Computed values

formula; symmetry; case; method; work function Φ [eV]
In5Sc6S11; P-3m1, trigonal; (0001) surface; r²SCAN+rVV10; 3.54
Pt4P; R-3m, rhombohedral; (0001) surface; r2SCAN meta-GGA; 5.38
InHo2Ge2; P4/mbm, tetragonal; (100) surface; r2SCAN meta-GGA; 3.86
TaCe2C2; Immm, orthorhombic; (011) surface; r2SCAN meta-GGA; 2.01
La3Ge2C12; P-3m1, trigonal; (0001) surface; r²SCAN+D4; 3.54
Pt3NiMo4; Pmmn, orthorhombic; (011) surface; r2SCAN meta-GGA; 4.79
Co2FeSi3; Cmmm, orthorhombic; (010) surface; r2SCAN meta-GGA; 4.95
Ag2Zr5H8; I4/mmm, tetragonal; (105) surface; DFT (PBEsol); 4.16
Cu2Hf; I4/mmm, tetragonal; (103) surface; r2SCAN meta-GGA; 4.27
Nb2AgSe4; Cmce, orthorhombic; (001) surface; r2SCAN meta-GGA; 3.88
GaInRh2; Fm-3m, cubic; (210) surface; r2SCAN meta-GGA; 4.45
RhLaSi3; I4mm, tetragonal; (110) surface; r2SCAN meta-GGA; 3.97
ScB4; P4/mbm, tetragonal; (001) surface; r2SCAN meta-GGA; 3.81
MgPt; P4/mmm; (100) surface; r2SCAN meta-GGA; 4.05
Ru2Mo2Ti3; R-3m, rhombohedral; (10-11) surface; r2SCAN meta-GGA; 3.75
Ni2PaLaSi2; P-3m1, trigonal; (10-12) surface, treated as non-magnetic; r2SCAN meta-GGA; 3.57